With LDA, we obtain for the (11-20) surface plane of rhombohedral CrZrCN in R3m (thickness t = 4.7 Å) (remark: not the ground state) a vacuum work function of 3.9 eV.

Calculations on a (100) film of Zr2ZnAl (about 11 Å thick ({110} on the underlying tetragonal axes), with Ga for the outermost Al) with AM05 yield a vacuum work function of 3.2 eV.

Calculations on monoclinic PtPd6Au2 in C2/m with mBEEF yield an electronic DOS in a window of about ±0.4 eV centered on the Fermi energy of 1.367 states/eV per atom.

With HISS, we obtain for the (11-20) surface plane of rhombohedral Mg2CdZn2Se5 in R3m (thickness t = 6.2 Å) a computed direct gap Eg,dir of 3.345 eV.

With rVV10, we obtain for a two-dimensional structure of rhombohedral NiTe in R3m (3-layer-thick film) an electronic DOS in a window of about ±0.2 eV centered on the Fermi energy of 0.803 states/eV per atom.

With HSE06, we obtain for an Ag_{Pt} center in tetragonal PtAu2Zn in I-4m2 (site fraction 1/8) an electronic DOS in a window of about ±0.4 eV centered on the Fermi energy of 0.207 states/eV per atom.

With PBEsol+DMFT, we obtain for a V_{Fe}^{0} center in tetragonal FeIn2O4 in I41/amd (28 atoms per supercell) a largest long-lived d-shell local moment in the paramagnetic state of 4.820 μB and a largest instantaneous d-electron local moment of 4.837 μB.

With EAM (force field), we obtain for orthorhombic FeCo5Al6 in Cmmm a Voigt–Reuss–Hill shear modulus of 30.50 GPa, a modulus of elasticity (Hill average) of 84.84 GPa, a Hill-averaged Poisson ratio of 0.391, a polycrystalline longitudinal elastic wave velocity vl of 5.607 km/s, a S-wave velocity of the polycrystalline material of 2.375 km/s and an elastic-constant Debye temperature TD of 339.0 K.

Calculations on the (0001) surface plane of rhombohedral MgPd6Ga8 in R-3 (thickness t = 10.3 Å) with MS-PBEl (remark: doubtful: it includes the strain energy of another functional's geometry) yield a surface energy γ of 1.2 J/m2.

With MACE-MPA-0 (machine-learned potential), we obtain for tetragonal Zr2NbAu in P4/mmm (remark: without LO-TO splitting) a highest optical phonon frequency at Γ of 160 cm^-1.

Calculations on monoclinic TiTaO4 in P2/c with r²SCAN+rVV10 yield an electronic DOS in a window of about ±0.4 eV centered on the Fermi energy of 0.281 states/eV per atom, a DOS spin polarization near EF of 92.85 % and a largest atomic spin magnetic moment of 0.702 μB.

With MS-B86bl, we obtain for the (100) surface plane of monoclinic Au4Sn2Bi3 in C2/m (thickness t = 11.8 Å) a vacuum work function of 4.1 eV.

With HISS, we obtain for the (100) surface of CeRh2Ge2 in I4/mmm (8.2 Å film) (remark: doubtful: it includes the strain energy of another functional's geometry) a surface energy γ of 1.6 J/m2.

Calculations on As substituting for S (site 5 of 8) in Mg3Zn5S8 in P3m1 (1 in 24) with r2SCAN yield a substitutional energy of 3.8 eV.

Calculations on a V_{Cu}^{0} center in monoclinic Sr2Cu2ZrSe5 in C2/m (supercell size: 30 atoms, reference: pure elements) with HSE06 (remark: doubtful: it includes the strain energy of another functional's geometry) yield a ΔEf of 1.2 eV.

With PBEsol, we obtain for Co3SiGe3 in Cm (remark: doubtful: the cell and its end members may not have kept one structure) a ΔE_mix vs. C2/m Co3Ge4 and C2/m Co3Si4 of 5.312 meV atom⁻¹.

With HSE06, we obtain for the (110) surface plane of tetragonal CuInSn2 in P4/mmm (thickness t = 11.3 Å) an electronic DOS in a window of about ±0.2 eV centered on the Fermi energy of 0.396 states/eV per atom.

Calculations on a V_{Mn}^{0} center in monoclinic MnFe3Ni4 in P2/m (32 atoms per supercell) with BEEF-vdW yield an electronic DOS in a window of about ±0.4 eV centered on the Fermi energy of 0.894 states/eV per atom, a DOS spin polarization near EF of -25.26 %, a total magnetic moment per cell of 50.55 μB and a largest atomic spin magnetic moment of 3.266 μB.

Calculations on a neutral In vacancy (site 1 of 2) in ScIn2Al2N5 in Cm (30-atom cell, from the pure elements) with PBEsol yield a ΔEf of 4.1 eV.

With TM, we obtain for the (010) surface plane of monoclinic InSeO3F in P21/m (thickness t = 10.2 Å) an ionisation energy of 7.0 eV.

Calculations on CuCrGeS4 in C2/m with r²SCAN+rVV10 yield a largest atomic spin magnetic moment of 2.729 μB.

Calculations on an I_{Se} center (site 1 of 2) in hexagonal ScSe in P63/mmc (site fraction 1/16) with PBEsol yield an electronic DOS in a window of about ±0.4 eV centered on the Fermi energy of 0.544 states/eV per atom.

Calculations on monoclinic Zr5TiPt4Ni2 in Pm with MACE-MPA-0 (machine-learned potential) (remark: doubtful: the cell and its end members may not have kept one structure) yield a ΔE_mix vs. P21/m Ti3Pt2Ni and P21/m Zr3Pt2Ni of 7.95 meV atom⁻¹.

With r²SCAN+D3(BJ)-ATM, we obtain for a V_{Mo}^{0} center (next to 3 S and 3 Se) in trigonal WMo2S3Se3 in P3m1 (36 atoms per supercell) (remark: doubtful: the moment doesn't fit the electron count, so bands are partly filled on this k-mesh) a total magnetic moment per cell of 1.875 μB and a largest atomic spin magnetic moment of 0.249 μB.

With TM, we obtain for Ta2Co3Ni3Al4 in I4/mmm a computed Eg of 0.0 eV.

With r2SCAN, we obtain for Br substituting for Te (2-fold site) in Al5Sb3Te3 in Pm (1 in 9) an a of 4.304 Å, a lattice constant b of 13.03 Å, a lattice parameter c of 6.114 Å, an average distance from the dopant site to its 2 nearest neighbors of 2.485 Å and a lattice volume change on a per-atom basis of 0.261 %.

With DSH, we obtain for a Ni_{Br}^{0} center in tetragonal CsNiC2N2Br in I4/mmm (28 atoms per supercell) a computed widest gap in the density of states around EF of 2.466 eV, a computed energy separation between the highest filled and lowest empty states of 2.466 eV, a total magnetic moment per cell of 5 μB and a largest atomic spin magnetic moment of 1.808 μB.

With PBEsol, we obtain for rhombohedral Cu3AgGe4P4S4 in R3m an elastic-constant Debye temperature TD of 338.7 K.

With r2SCAN, we obtain for a Sn_{Cr} center (site 1 of 2) in trigonal TiCrN2 in P-3m1 (site fraction 1/12) (remark: not the ground state) an a of 2.996 Å, a lattice parameter c of 14.54 Å, an average distance from the dopant site to its 6 nearest neighbors of 2.147 Å and a lattice volume change on a per-atom basis of 1.584 %.

With r2SCAN, we obtain for a P_{O} center (site 3 of 4) in orthorhombic LiHZnCO4 in Pmn21 (site fraction 1/16) a computed widest gap in the density of states around EF of 1.993 eV and a computed energy separation between the highest filled and lowest empty states of 1.017 eV.

Calculations on Sc3GaCN in P-3m1 with r2SCAN (remark: doubtful: the k-mesh, or the interpolation on it, may be too coarse) yield a lattice parameter c of 19.78 Å.

Calculations on the (111) surface of SrTl3 in Pm-3m (14.1 Å film) with HSE06 (remark: doubtful: it includes the strain energy of another functional's geometry) yield a surface energy γ of 0.4 J/m2.